First-principles data

amorphous 5:1:6 indium-gallium-zinc oxide, O atom (bonded to 4 In; 2.76 Å from the defect) at an O vacancy with one H 2.4 Å away (charge -1; as H on metal; the missing O was bonded to 1 In and 2 Zn; the metals nearest to the vacant site are Zn at 1.5 Å, Zn at 1.6 Å, In at 2.4 Å, Zn at 2.8 Å and Zn at 2.9 Å) by HSE06 on r2SCAN geometries (remark: such values missed their lab check; a learned potential made the glass; it may ionize in a larger cell; metals trap two of the electrons, and in HSE06 such forms are almost never as stable as charge +1) -> ¹⁷O NMR quadrupolar coupling parameter C_Q -1.85 MHz